Computed values

[rev-vdW-DF2] α-cristobalite SiO2(101) with 4.9 single silanols per nm², band of the Hf-O stretch of O bonded to Hf and Ti (mixed with the Hf-O stretch of OH bonded to Hf; one mode per cell) at the reacting site after the step Hf-O-H* + Ti(OMe)4 → Hf-O-Ti(OMe)3* + MeOH (earlier: HfCl4 binds at O-H and loses Cl as HCl, then H2O replaces the grafted group's Cl with OH, releasing HCl (three times)), 1.6 nm² cell (remark: not checked against measurements; the product may have lower forms; less sure, as it couples to atoms that were held): infrared intensity (per cell, field normal to the surface) = 21 km/mol